DFT results

Crystal; Case; Functional; Remark; 0 K dissociation energy [eV]
gas-phase dissociation Co(EtCp)H⁺ (rearranged) → Co(EtCp)⁺ + H; -; ωB97M-V//ωB97X-D3(BJ); not checked against measurements; 2.32
gas-phase dissociation B(vinyl)Cl2⁻ → B(vinyl)Cl⁻ + Cl; -; ωB97M-V//ωB97X-D3(BJ); "not checked against measurements; a ground state's spin is unsure"; 5.16
gas-phase dissociation SiMe2(NH2)2⁺ → SiMe2(NH2) + NH2⁺; -; ωB97M-V//ωB97X-D3(BJ); not checked against measurements; 7.38
gas-phase dissociation Rh(iPr-amd)(CO)2⁺ → Rh(CO)2⁺ + iPr-amd; iPr-amd: N,N'-diisopropylacetamidinato; ωB97M-V//ωB97X-D3(BJ); "not checked against measurements; a ground state's spin is unsure"; 4.58
reaction BCl(PH₃)⁺(g) → BCl(g) + PH₃⁺(g); -; ωB97M-V//ωB97X-D3(BJ); not checked against measurements; 2.75
dissociation of gaseous Mn(OH)₂⁻ into Mn(OH)⁻ and OH; -; ωB97M-V//ωB97X-D3(BJ); not checked against measurements; 4.15
gas-phase dissociation Mo(acac)⁺ → Mo + acac⁺ (rearranged); acac: acetylacetonato; ωB97M-V//ωB97X-D3(BJ); not checked against measurements; 6.11
gas-phase dissociation GePhCl3⁺ → GePhCl2 + Cl⁺; -; ωB97M-V//ωB97X-D3(BJ); not checked against measurements; 7.54